the study of doping limits (r2SCAN+rVV10, against HSE06's band edges) gives Li2CdSnSe4 (Pna21) an E_CBM − E_pin for n-type doping of 0.609 eV and a p-type doping limit above the VBM of 0.73 eV.

the study of doping limits (r2SCAN+rVV10, against HSE06's band edges) predicts that CdZn3Se4 (P-43m) has an E_CBM − E_pin for n-type doping of -0.22 eV, a p-type doping limit above the VBM of -0.37 eV and a lesser of the p-type doping limit above EV and the n-type doping limit below EC of -0.37 eV.

the study of doping limits (r2SCAN+rVV10, against HSE06's band edges) gives CuAlP2S6 (R3) an E_CBM − E_pin for n-type doping of 1.90 eV, a p-type doping limit above the VBM of 1.06 eV and a lesser of the p-type doping limit above EV and the n-type doping limit below EC of 1.06 eV.

the study of doping limits (r2SCAN, against HSE06's band edges) gives K3GaS3 (P21/c) an E_CBM − E_pin for n-type doping of 0.38 eV and a p-type doping limit above the VBM of 0.34 eV.

the study of doping limits (r2SCAN, against HSE06's band edges) gives MgZn2S3 (Cmc21) an E_CBM − E_pin for n-type doping of 0.29 eV, a p-type doping limit above the VBM of -0.03 eV and a larger of the n-type and p-type doping limits of 0.29 eV.

the study of doping limits (r2SCAN+rVV10, against HSE06's band edges) gives MgHg2Te3 (Cc) an E_CBM − E_pin for n-type doping of -0.09 eV and a p-type doping limit above the VBM of 0.02 eV.

the study of doping limits (r2SCAN, against HSE06's band edges) predicts that YScV2O8 (I-4m2) has an E_CBM − E_pin for n-type doping of -0.16 eV.

the study of doping limits (r2SCAN+rVV10, against HSE06's band edges) predicts that MgCd3S4 (P-43m) has an E_CBM − E_pin for n-type doping of -0.56 eV and a p-type doping limit above the VBM of 0.20 eV.

the study of doping limits (r2SCAN, against HSE06's band edges) gives In6MoO12 (R-3) an E_CBM − E_pin for n-type doping of 0.21 eV and a p-type doping limit above the VBM of 2.31 eV.

the study of doping limits (r2SCAN, against HSE06's band edges) predicts that CuZn2GaTe4 (I-42m) has an E_CBM − E_pin for n-type doping of 0.82 eV, a p-type doping limit above the VBM of 0.08 eV and a lesser of the p-type doping limit above EV and the n-type doping limit below EC of 0.08 eV.

the study of doping limits (r2SCAN, against HSE06's band edges) gives ThTa2O7 (C2/m) an E_CBM − E_pin for n-type doping of -0.49 eV and a p-type doping limit above the VBM of 1.72 eV.

the study of doping limits (r2SCAN, against HSE06's band edges) predicts that Ba2GeP2 (P21/c) has an E_CBM − E_pin for n-type doping of -0.506 eV and a p-type doping limit above the VBM of -0.15 eV.

the study of doping limits (r2SCAN, against HSE06's band edges) predicts that lautite (CuAsS) has an E_CBM − E_pin for n-type doping of -0.16 eV, a p-type doping limit above the VBM of -1.31 eV and a lesser of the p-type doping limit above EV and the n-type doping limit below EC of -1.31 eV.

the study of doping limits (r2SCAN, against HSE06's band edges) predicts that Pt2Sc2O7 (Fd-3m) has an E_CBM − E_pin for n-type doping of 0.68 eV, a p-type doping limit above the VBM of 0.14 eV and a lesser of the p-type doping limit above EV and the n-type doping limit below EC of 0.14 eV.

the study of doping limits (r2SCAN, against HSE06's band edges) gives Sr6PbO8 (Fm-3m) an E_CBM − E_pin for n-type doping of -0.13 eV and a p-type doping limit above the VBM of 1.75 eV.

the study of doping limits (r2SCAN, against HSE06's band edges) predicts that Ag2CdSiTe4 (I-42m) has an E_CBM − E_pin for n-type doping of 0.59 eV and a p-type doping limit above the VBM of 0.07 eV.

the study of doping limits (r2SCAN, against HSE06's band edges) predicts that orthorhombic NaTaO3 (Pnma) has an E_CBM − E_pin for n-type doping of -0.63 eV.

the study of doping limits (r2SCAN+rVV10, against HSE06's band edges) gives Ca3PtSb2 (Pnma) an E_CBM − E_pin for n-type doping of -0.67 eV, a p-type doping limit above the VBM of -0.72 eV and a lesser of the p-type doping limit above EV and the n-type doping limit below EC of -0.72 eV.

the study of doping limits (r2SCAN+rVV10, against HSE06's band edges) predicts that Cd3TeSe2 (Cc) has an E_CBM − E_pin for n-type doping of -0.683 eV and a p-type doping limit above the VBM of -0.09 eV.

the study of doping limits (r2SCAN+rVV10, against HSE06's band edges) predicts that CaMgS2 (R-3m) has an E_CBM − E_pin for n-type doping of 0.16 eV, a p-type doping limit above the VBM of -0.26 eV and a larger of the n-type and p-type doping limits of 0.16 eV.

the study of doping limits (r2SCAN, against HSE06's band edges) predicts that La3AgSiS7 (P63) has an E_CBM − E_pin for n-type doping of 0.913 eV.

the study of doping limits (r2SCAN, against HSE06's band edges) predicts that MgInGaTe4 (I-4) has an E_CBM − E_pin for n-type doping of 0.64 eV, a p-type doping limit above the VBM of 0.75 eV and a lesser of the p-type doping limit above EV and the n-type doping limit below EC of 0.64 eV.

the study of doping limits (r2SCAN, against HSE06's band edges) predicts that Y3O4Br (Cmcm) has an E_CBM − E_pin for n-type doping of -0.18 eV and a p-type doping limit above the VBM of 0.68 eV.

the study of doping limits (r2SCAN, against HSE06's band edges) gives Ca2Ge3O8 (C2/m) an E_CBM − E_pin for n-type doping of 0.25 eV.

the study of doping limits (r2SCAN, against HSE06's band edges) gives Mg2ZnN2 (I4/mmm) an E_CBM − E_pin for n-type doping of -0.84 eV, a p-type doping limit above the VBM of 0.09 eV and a larger of the n-type and p-type doping limits of 0.09 eV.

the study of doping limits (r2SCAN, against HSE06's band edges) gives MgB12C2 (Pm) an E_CBM − E_pin for n-type doping of -0.52 eV and a p-type doping limit above the VBM of 0.89 eV.

the study of doping limits (r2SCAN, against HSE06's band edges) predicts that zinc-blende GaP (F-43m) has an E_CBM − E_pin for n-type doping of -0.14 eV, a p-type doping limit above the VBM of -0.82 eV and a lesser of the p-type doping limit above EV and the n-type doping limit below EC of -0.82 eV.

the study of doping limits (r2SCAN, against HSE06's band edges) gives Cs2ZrO3 (Cmcm) an E_CBM − E_pin for n-type doping of 0.801 eV.

the study of doping limits (r2SCAN+rVV10, against HSE06's band edges) gives Ag2BeGeSe4 (I-4) an E_CBM − E_pin for n-type doping of 0.66 eV and a p-type doping limit above the VBM of 0.06 eV.

the study of doping limits (r2SCAN+rVV10, against HSE06's band edges) predicts that kyawthuite (BiSbO4) (C2/c) has an E_CBM − E_pin for n-type doping of 0.12 eV and a p-type doping limit above the VBM of 1.06 eV.

the study of doping limits (r2SCAN, against HSE06's band edges) predicts that AgGe12Si16As3 (P1) has an E_CBM − E_pin for n-type doping of 0.85 eV and a p-type doping limit above the VBM of 0.34 eV.

the study of doping limits (r2SCAN+rVV10, against HSE06's band edges) gives MgGeP2 (I-42d) an E_CBM − E_pin for n-type doping of 0.155 eV and a p-type doping limit above the VBM of 0.38 eV.